First-principles data

[DFT-r2SCAN] Nb0.25Mn0.75B2 (P6/mmm), random alloy: average nearest-neighbor distance d(Nb–B) = 2.40 Å, average nearest-neighbor distance d(Mn–B) = 2.35 Å
[r2SCAN+rVV10] W(Te1−xSx)2 (x = 0.0665) (#194), configurationally random alloy: average nearest-neighbor distance d(W–Te) = 2.72 Å, average nearest-neighbor distance d(W–S) = 2.42 Å
[r2SCAN+U] Ni0.25Fe0.75WO4 (P2/c), random alloy: average nearest-neighbor distance d(Ni–O) = 2.08 Å, average nearest-neighbor distance d(Fe–O) = 2.12 Å
[DFT-r2SCAN] Nb0.75V0.25Al3 (I4/mmm), random alloy: average nearest-neighbor distance d(Nb–Al) = 2.81 Å, average nearest-neighbor distance d(V–Al) = 2.78 Å
[r2SCAN+U] CaxSr1−xNi4O8 (x = 0.7) (#166), configurationally random alloy: average nearest-neighbor distance d(Ca–O) = 2.38 Å, average nearest-neighbor distance d(Sr–O) = 2.47 Å
[r2SCAN+rVV10] SnxSr1−xTe (x = 0.486) (#225), configurationally random alloy: average nearest-neighbor distance d(Sn–Te) = 3.23 Å, average nearest-neighbor distance d(Sr–Te) = 3.30 Å
[r2SCAN+U] V0.1Ti0.9O2 (Pnma), random alloy: average nearest-neighbor distance d(V–O) = 1.95 Å, average nearest-neighbor distance d(Ti–O) = 1.97 Å
[DFT-r2SCAN] GdxY1−xAlO3 (x = 0.125) (#62), configurationally random alloy: average nearest-neighbor distance d(Gd–O) = 2.43 Å, average nearest-neighbor distance d(Y–O) = 2.41 Å
[DFT-r2SCAN] W1−xCrx (x = 0.75) (#229), configurationally random alloy: average W–W nearest-neighbor distance = 2.63 Å, average nearest-neighbor distance d(W–Cr) = 2.61 Å, average Cr–Cr nearest-neighbor distance = 2.60 Å
[DFT-r2SCAN] Hf2Si0.25Ga0.75 (#140), configurationally random alloy: average nearest-neighbor distance d(Hf–Si) = 2.82 Å, average nearest-neighbor distance d(Hf–Ga) = 2.84 Å, average Si–Si nearest-neighbor distance = 2.60 Å, average nearest-neighbor distance d(Si–Ga) = 2.62 Å, average Ga–Ga nearest-neighbor distance = 2.63 Å
[DFT-r2SCAN] MgTixGe1−xO3 (x = 0.875) (#148), configurationally random alloy: average nearest-neighbor distance d(Ti–O) = 1.98 Å, average nearest-neighbor distance d(Ge–O) = 1.92 Å
[r2SCAN+rVV10] Bi4Sb4Te9 (R-3m), random alloy: average Bi–Bi nearest-neighbor distance = 3.05 Å, average nearest-neighbor distance d(Bi–Sb) = 2.98 Å, average nearest-neighbor distance d(Bi–Te) = 3.15 Å, average Sb–Sb nearest-neighbor distance = 2.90 Å, average nearest-neighbor distance d(Sb–Te) = 3.10 Å
[r2SCAN+rVV10] Sb2S0.75Se2.25 (#62), configurationally random alloy: average nearest-neighbor distance d(Sb–S) = 2.58 Å, average nearest-neighbor distance d(Sb–Se) = 2.70 Å
[r2SCAN+U] CoPtxSn1−xF6 (x = 0.5) (#148), configurationally random alloy: average nearest-neighbor distance d(Pt–F) = 1.95 Å, average nearest-neighbor distance d(Sn–F) = 1.97 Å
[DFT-r2SCAN] Zr2Si0.75Ni0.25 (#140), configurationally random alloy: average nearest-neighbor distance d(Zr–Si) = 2.82 Å, average nearest-neighbor distance d(Zr–Ni) = 2.80 Å, average Si–Si nearest-neighbor distance = 2.69 Å, average nearest-neighbor distance d(Si–Ni) = 2.63 Å, average Ni–Ni nearest-neighbor distance = 2.52 Å
[DFT-r2SCAN] CaAlGa3O7 (#15), configurationally random alloy: average nearest-neighbor distance d(Al–O) = 1.77 Å, average nearest-neighbor distance d(Ga–O) = 1.84 Å
[DFT-r2SCAN] Ta5Ge2.25Ga0.75 (I4/mcm), random alloy: average nearest-neighbor distance d(Ta–Ge) = 2.77 Å, average nearest-neighbor distance d(Ta–Ga) = 2.77 Å, average Ge–Ge nearest-neighbor distance = 2.60 Å, average nearest-neighbor distance d(Ge–Ga) = 2.54 Å
[DFT-r2SCAN] SnxHf1−xO2 (x = 0.738) (#136), configurationally random alloy: average nearest-neighbor distance d(Sn–O) = 2.07 Å, average nearest-neighbor distance d(Hf–O) = 2.08 Å
[DFT-r2SCAN] ZnSnxGe1−xP2 (x = 0.5) (#122), configurationally random alloy: average nearest-neighbor distance d(Sn–P) = 2.50 Å, average nearest-neighbor distance d(Ge–P) = 2.35 Å
[DFT-r2SCAN] MgxV1−xS (x = 0.75) (#225), configurationally random alloy: average nearest-neighbor distance d(Mg–S) = 2.59 Å, average nearest-neighbor distance d(V–S) = 2.56 Å
[DFT-r2SCAN] (AgxCu1−x)2ZnSnS4 (x = 0.6335) (#121), configurationally random alloy: average nearest-neighbor distance d(Ag–S) = 2.52 Å, average nearest-neighbor distance d(Cu–S) = 2.31 Å
[DFT-r2SCAN] Fe1−xCrx (x = 0.75) (#229), configurationally random alloy (remark: One of its two starts of the spins gave no result, and may have been far lower, so its energies are only upper limits): average Fe–Fe nearest-neighbor distance = 2.56 Å, average nearest-neighbor distance d(Fe–Cr) = 2.54 Å, average Cr–Cr nearest-neighbor distance = 2.55 Å
[r2SCAN+U] NixMg1−xO (x = 0.625) (#225), configurationally random alloy: average nearest-neighbor distance d(Ni–O) = 2.10 Å, average nearest-neighbor distance d(Mg–O) = 2.09 Å
[DFT-r2SCAN] Al3.778Rh0.222C3 (R-3m), random alloy (remark: Its Rh was calculated without spin, though such an ion may have a moment. In our three tests the state with spin was the lower, so these values may be a wrong state's): average nearest-neighbor distance d(Al–C) = 2.06 Å, average nearest-neighbor distance d(Rh–C) = 2.15 Å
[DFT-r2SCAN] CuBS0.75Se1.25 (I-42d), random alloy: average nearest-neighbor distance d(Cu–S) = 2.28 Å, average nearest-neighbor distance d(Cu–Se) = 2.38 Å, average nearest-neighbor distance d(B–S) = 1.96 Å, average nearest-neighbor distance d(B–Se) = 2.08 Å
[r2SCAN+U] BaMoxSn1−xO3 (x = 0.75) (#123), configurationally random alloy: average nearest-neighbor distance d(Mo–O) = 2.05 Å, average nearest-neighbor distance d(Sn–O) = 2.06 Å
[DFT-r2SCAN] Cu2Hg0.5Fe0.5SiS4 (#31), configurationally random alloy: average nearest-neighbor distance d(Hg–S) = 2.56 Å, average nearest-neighbor distance d(Fe–S) = 2.35 Å
[DFT-r2SCAN] BaSixGe1−xO3 (x = 0.625) (#19), configurationally random alloy: average nearest-neighbor distance d(Si–O) = 1.64 Å, average nearest-neighbor distance d(Ge–O) = 1.76 Å
[r2SCAN+U] Ni2.167Co0.833V2O8 (#64), configurationally random alloy: average nearest-neighbor distance d(Ni–O) = 2.06 Å, average nearest-neighbor distance d(Co–O) = 2.08 Å
[DFT-r2SCAN] Cu2Zn0.75Fe0.25SiS4 (#31), configurationally random alloy: average nearest-neighbor distance d(Zn–S) = 2.35 Å, average nearest-neighbor distance d(Fe–S) = 2.34 Å
[DFT-r2SCAN] CuAl0.233Sc0.767O2 (R-3m), random alloy: average nearest-neighbor distance d(Al–O) = 1.94 Å, average nearest-neighbor distance d(Sc–O) = 2.11 Å
[DFT-r2SCAN] ZnxCd1−xS (x = 0.491) (#216), configurationally random alloy: average nearest-neighbor distance d(Zn–S) = 2.36 Å, average nearest-neighbor distance d(Cd–S) = 2.53 Å